First-principles data

DFT-HSE06 run on an O vacancy with added N near the interface of amorphous SiO2 on amorphous InGaZnO4, 2.2 Å into the amorphous InGaZnO4 from interface 2 (remark: one site in one model; a metastable level; the glass itself may hold the carrier; the defect moves or rebonds away from this site; includes a wider rearrangement of the stack; an unsure charge correction; this method missed its lab check) finished: thermodynamic charge-state transition energy (+3/+2) measured from the valence band top of amorphous InGaZnO4 = 2.39 eV
HISS run on C_O with added H near the a-Al2O3/a-InGaZnO4 interface, 1.2 Å deep in a-InGaZnO4, measured from interface 1 (remark: one site in one model; one charge is only metastable; the passivant doesn't stay bonded at the defect; includes a wider rearrangement of the stack; its depth differs with its charge; the same calculation in HSE06 missed its lab check) finished: thermodynamic charge-state transition energy (+5/+4) measured from the valence band top of amorphous InGaZnO4 = 5.02 eV